| crystal | case | theory | remark | ¹⁷O C_Q [MHz] | EFG asymmetry parameter η |
|---|---|---|---|---|---|
| a-InGaO (In:Ga = 1:5) | O atom (bonded to 3 Ga; 3.77 Å from the defect) at an O vacancy holding two H (charge +2; as one H on metal and a hydroxyl; the missing O was bonded to 3 Ga; nearest metals Ga at 1.9 Å, Ga at 1.9 Å, Ga at 3.1 Å, Ga at 3.8 Å and Ga at 3.9 Å) | r²SCAN | such values missed their lab check; a learned potential made the glass | 4.28 | 0.35 |
| a-InGaO (In:Ga = 1:1) | O atom (bonded to 2 In and 1 Ga at 1.86 to 2.16 Å), pristine, quenched model 6 | r²SCAN | such values missed their lab check; a learned potential made the glass | -3.09 | 0.84 |
| amorphous indium gallium zinc oxide with an atomic ratio of In:Ga:Zn = 1:3:2 | O atom (neighbours Zn at 1.99 Å (which has 4 O), Zn at 2.03 Å (4 O), In at 2.11 Å (5 O), In at 2.12 Å (5 O); 2.42 Å from the defect) at interstitial H (charge -1; as H on metal; nearest metals Zn at 1.8 Å, In at 2.0 Å, Zn at 2.6 Å, Ga at 2.8 Å and Ga at 2.9 Å) | HSE06 on r²SCAN geometries | such values missed their lab check; a learned potential made the glass; usually not the lowest form at this charge | -1.58 | 0.76 |
| amorphous indium gallium zinc oxide with an atomic ratio of In:Ga:Zn = 10:1:1 | O atom (bonded to 4 In; 2.53 Å from the defect) at an O vacancy (charge +2; the missing O was bonded to 2 In and 1 Ga; nearest metals Ga at 1.3 Å, In at 2.4 Å, In at 2.5 Å, Zn at 2.9 Å and In at 3.3 Å) | r²SCAN | such values missed their lab check; a learned potential made the glass; includes a lasting rearrangement of the glass | 3.13 | 0.59 |